Calculated properties

With DFT-r2SCAN, we obtain for the (010) surface plane of β-strontium uranate an E_surf of 0.93 J/m2.

Calculations on ThLaGe₂ [Cmcm, orthorhombic] with DFT-r2SCAN yield an atomic volume of 28.1 A^3/atom.

With a search for hops corrected in HSE06 (with a learned potential, which alone relaxed some or all structures), we obtain for Pd₃NiCdO₈ [R-3m, rhombohedral] (ion: Cu, by: interstitial, directions: 1) a HSE06 diffusion barrier for interstitial copper along the most favourable path of 1.47 eV.

Calculations on the (001) surface of BaSc2Te4 [P2/m] with DFT-r2SCAN yield an E_surf of 0.41 J/m2.

Calculations on Cs₉AsTe₃ [Pm-3m, cubic] with DFT-HSE06 yield a calculated band-gap energy of 1.25 eV.

With DFT-HSE06, we obtain for CaBa₇O₈ [Fm-3m, cubic] a calculated SOC-corrected band gap of 3.21 eV.

With r²SCAN+U+rVV10, we obtain for Cu₄GeO₆ [C2, monoclinic] a largest atomic magnetic moment of 0.67 μ_B, a J_s of 0.00 T and a ferromagnetic stabilization energy relative to the lowest competing magnetic order of -33 meV per magnetic atom.

Calculations on BiAs3O6 [R-3m] with DFT-HSE06 yield a formation energy from the elements of -1.19 eV atom⁻¹.

With RPBE, we obtain for the (011) surface plane of MnP-type platinum monogermanide [Pnma, orthorhombic] (slab: large) an adsorption energy of atomic oxygen at the GGA-RPBE level of 1.22 eV, a CO adsorption energy (RPBE) of -0.38 eV and a ΔE_O* − ΔE_CO* from RPBE of 1.60 eV.

Calculations on PaYSr₂O₆ [P2₁/c, monoclinic] with DFT-r2SCAN yield an atomic volume of 15.6 A^3/atom.

With DFT-r2SCAN, we obtain for Co₂MnV [Fm-3m, cubic] an atomic volume of 11.9 A^3/atom.

With r²SCAN+rVV10, we obtain for WYB₄ [Cmmm, orthorhombic] an atomic volume of 10.6 A^3/atom.

Calculations on the (001) surface plane of Ti₃GeSiN₆ [P2₁/m, monoclinic] with DFT-r2SCAN yield an electron work function of 5.11 eV.

With DFT-r2SCAN, we obtain for the (11-20) surface plane of Ta₂Ga₂PbSr₃O₁₂ [R-3, rhombohedral] an E_surf of 1.31 J/m2.

Calculations on CaBr₂ (calcium bromide) [Pa-3, cubic] with r²SCAN+rVV10 yield a formation energy from the elements of -2.28 eV atom⁻¹. Measurements on CaBr2 (Pnnm) find a formation enthalpy of -682.8 kJ/mol.

With DFT-r2SCAN, we obtain for Ga₂BiLaO₆ [Cmc2₁, orthorhombic] a modulus of rigidity of 61 GPa and a modulus of elasticity in tension of 155 GPa.

Calculations on the (211) surface plane of Mo₃Y₂Sr₃O₆N₆ [Ia-3, cubic] with DFT-r2SCAN (remark: perhaps lowered by a distortion) yield an E_surf of 1.49 J/m2.

Calculations on ZnMg₂O₃ [Immm, orthorhombic] with DFT-r2SCAN yield an electron density-of-states effective mass of 0.33 m_0, a hole density-of-states effective mass of 9.06 m_0, a lightest principal electron mass of 0.33 m_0, a maximum directional electron effective mass of 0.34 m_0, an energy separation between the CBM and the opposite-spin conduction band edge of 0.00 eV and a minimum splitting between the top two valence bands near the VBM of 0.22 eV.

Calculations on NiHfB₂O₆ [P2/c, monoclinic] with r²SCAN+U yield a bulk modulus K of 174 GPa.

With DFT-r2SCAN, we obtain for La3Pt2 [R-3] a ρ_calc of 9.58 g/cm³, a formation energy ΔE_cp relative to the most competing phases of 11 meV atom⁻¹, an energy of cohesion of 5.68 eV atom⁻¹ and a D(E_F) of 0.89 per eV per atom.

Calculations on Sn₁₆Zn₁₅GeAs₈P₂₄ [P1, triclinic] with r²SCANh yield a calculated band-gap energy of 0.42 eV.

Calculations on Ca2Hf7O16 [P-31m] with DFT-r2SCAN yield a modulus of rigidity of 96 GPa and a modulus of elasticity in tension of 246 GPa.

With DFT-HSE06, we obtain for double perovskite Ba₂NaIO₆ a calculated minimum direct band gap of 4.52 eV and a calculated SOC-corrected band gap of 4.52 eV.

Calculations on Pb₄Au₃NiSc₄ [P-43m, cubic] with DFT-r2SCAN yield a bulk modulus K of 90 GPa.

With DFT-r2SCAN, we obtain for HfGeSi [Cmcm, orthorhombic] a formation energy from the elements of -0.53 eV atom⁻¹.

With DFT-HSE06, we obtain for Ge₆Si₁₁ [R-3m, rhombohedral] a magnetization M of 0.00 μB per atom.

With DFT-r2SCAN, we obtain for Al₅Nb₂ZrMgSc [R-3m, rhombohedral] a ρ_calc of 4.48 g/cm³, a formation energy ΔE_cp relative to the most competing phases of 51 meV atom⁻¹, an energy of cohesion of 4.62 eV atom⁻¹ and a D(E_F) of 0.47 per eV per atom.

Calculations on the (001) surface plane of NbTa₃Si₂ [Cmmm, orthorhombic] with DFT-r2SCAN yield an E_surf of 2.90 J/m2.

With r²SCAN+rVV10, we obtain for Cu₂SiTeSe₂ [Cc, monoclinic] a bulk modulus K of 71 GPa.

Calculations on CrRuCl6 [R3] with r²SCAN+U+rVV10 yield a largest atomic magnetic moment of 2.75 μ_B, a J_s of 0.00 T and a ferromagnetic stabilization energy relative to the lowest competing magnetic order of -7 meV per magnetic atom.

Calculations on Zn₄CaO₅ [Cmc2₁, orthorhombic] with DFT-HSE06 yield an atomic volume of 12.8 A^3/atom.

Calculations on an interstitial hydrogen atom (Hᵢ) in NiP₂ (nickel diphosphide) [Pnnm, orthorhombic] with DFT-r2SCAN yield an E_bind (single H interstitial) of -1.06 eV, a relaxation volume of one H interstitial of 6.3 Å^3 and a H-induced change in net cell magnetic moment (one atom added) of 0.00 μ_B.